Computed values

Formula & Symmetry & System & Functional & Defect formation energy [eV] \\
\hline
Bi2GeS4 & R-3m & neutral Ge vacancy, Ge-rich & r²SCAN+rVV10 & 1.02 \\
AsSY & #62 & neutral Vac(As) defect, μ_As at the As-rich limit & r²SCAN+rVV10 & 1.29 \\
LiHg2AlTe4 & Pmn21 & neutral Hg vacancy, Hg-rich & r²SCAN+rVV10 & 1.86 \\
AsHoPt & #194 & neutral Vac(Ho) defect, μ_Ho at the Ho-rich limit & DFT-r2SCAN & 4.12 \\
In₅Pd₂Sr & #71 & neutral Vac(In) defect, μ_In at the In-rich limit & DFT-r2SCAN & 1.01 \\
orthorhombic CrO₄V & #63 & neutral Va(O) defect, μ_O at the O-rich limit & r²SCAN+U & 4.81 \\
GaSiTe & #166 & neutral Vac(Te) defect, μ_Te at the Te-rich limit & DFT-r2SCAN & 2.50 \\
Cu₃SbTe₄ & #121 & neutral Vac(Cu) defect, μ_Cu at the Cu-rich limit & r²SCAN+rVV10 & 0.32 \\
Bi₂NiO₆ & #136 & neutral Vac(O) defect, μ_O at the O-rich limit & DFT-r2SCAN & 1.27 \\
CrInMgSe₄ & #74 & neutral Vac(In) defect, μ_In at the In-rich limit & DFT-r2SCAN & 4.43 \\
Ca₉NaO₅₀Si₁₀TaTi₉ & #1 & neutral Vac(O) defect, μ_O at the O-rich limit & r²SCAN+U & 5.82 \\
N₃Ti₄Zn & #194 & neutral Vac(N) defect, μ_N at the N-rich limit & DFT-r2SCAN & 3.35 \\
MoRb₂S₄ & #62 & neutral Vac(S) defect, μ_S at the S-rich limit & DFT-r2SCAN & 2.69 \\
NaO₈P₂Sb & #12 & neutral Vac(Sb) defect, μ_Sb at the Sb-rich limit & r²SCAN+rVV10 & 11.28 \\
ordered Mg₀.₅Cd₀.₅Te₀.₂₅Se₀.₇₅ & #5 & neutral Vac(Cd) defect, μ_Cd at the Cd-rich limit & r²SCAN+rVV10 & 3.58 \\
AlTeY₂ & #166 & neutral Vac(Al) defect, μ_Al at the Al-rich limit & DFT-r2SCAN & 1.21 \\
CaNiO₇P₂ & #2 & neutral Vac(O) defect, μ_O at the O-rich limit & r²SCAN+U & 4.26 \\
Ba₂S₃Zn & #62 & neutral Vac(S) defect, μ_S at the S-rich limit & DFT-r2SCAN & 3.63 \\
In₂O₆Te & #150 & neutral Vac(O) defect, μ_O at the O-rich limit & DFT-r2SCAN & 3.19 \\
Ag₂BeS₄Si & #82 & neutral Vac(S) defect, μ_S at the S-rich limit & HSE06+D3 & 2.83 \\
Cd₂O₇Ta₂ & #227 & neutral Vac(O) defect, μ_O at the O-rich limit & DFT-r2SCAN & 4.05 \\
Bi4Si3O12 & I-43d & neutral O vacancy, O-rich & DFT-r2SCAN & 4.96 \\
rhombohedral BiFeO₃ & #161 & neutral Vac(O) defect, μ_O at the O-rich limit & DFT-r2SCAN & 3.92 \\
calcite-type AlBO₃ & - & neutral Vac(Al) defect, μ_Al at the Al-rich limit & r²SCAN+rVV10 & 14.41 \\
AsNTi₃ & #63 & neutral Vac(N) defect, μ_N at the N-rich limit & DFT-r2SCAN & 3.98 \\
Mg2AsN3 & Cmc21 & neutral Mg vacancy, Mg-rich & DFT-r2SCAN & 6.28 \\
BiO₆Ru₂ & #162 & neutral Vac(O) defect, μ_O at the O-rich limit & DFT-r2SCAN & 3.04 \\
LiTiVO4 & P4322 & neutral Ti vacancy, Ti-rich & r²SCAN+U & 6.18 \\
AgGaMgSe₃ & #122 & neutral Vac(Ga) defect, μ_Ga at the Ga-rich limit & r²SCAN+rVV10 & 4.24 \\
TmAgTe2 & P3m1 & neutral Te vacancy, Te-rich & r²SCAN+rVV10 & 1.95 \\
SeSi & #36 & neutral Vac(Se) defect, μ_Se at the Se-rich limit & DFT-r2SCAN & 2.08 \\
NTm₃Zn & #62 & neutral Vac(N) defect, μ_N at the N-rich limit & DFT-r2SCAN & 4.84 \\